[r²SCAN] O interstitial near the Al₂O₃/4H-SiC(0001) interface, 0.4 Å into the amorphous Al2O3 from interface 2, the C face, (000-1), of 4H-SiC against Al2O3, bonded to 3 Si at charge +2, bonded to 2 Al + 1 C at charge -2 (remark: one site in one model; a metastable level in HSE06; includes a wider rearrangement of the stack; the defect moves or rebonds away from this site; its depth differs with its charge; the same calculation in HSE06 missed its lab check): thermodynamic charge-state transition energy (+2/+1) measured from the valence band top of 4H-SiC = 1.60 eV, thermodynamic charge-state transition energy (+1/0) measured from the valence band top of 4H-SiC = 1.02 eV
[TASK] Si vacancy near the interface of SiO₂ on the polar faces of 4H-SiC (model 4), C-coordinated site (CN = 4) in 4H-SiC, d = 6.4 Å from interface 2, (0001̄) C face in contact with SiO₂ (remark: one site in one model; the defect moves or rebonds away from this site; the same calculation in HSE06 missed its lab check): thermodynamic charge-state transition energy (+2/+1) measured from the valence band top of 4H-SiC = 0.99 eV